First-principles data

crystal	system	theory	remark	N 1s core-level shift (CLS) vs. N bonded to 2 C and Hf in gas-phase CpHf(NMe2)3, averaged over 3 such atoms [eV]	initial state contribution to the N 1s XPS shift relative to N bonded to 2 C and Hf in HfCp(NMe2)3 vapour, mean of 3 such atoms [eV]	ΔBE_FS(N 1s) vs. N bonded to 2 C and Hf in gas-phase CpHf(NMe2)3, averaged over 3 such atoms [eV]
clean m-HfO2(-111)	N atom (bonded to 2 C and Hf, and to Hf of the surface; N-C 1.47 Å, N-Hf 2.28 Å, N-surface Hf 2.29 Å) of intact adsorbed HfCp(NMe2)3, areal coverage of 0.76 per square nanometer	r2SCAN ΔSCF on r2SCAN+rVV10 geometries	not checked against measurements	0.05	1.09	-1.04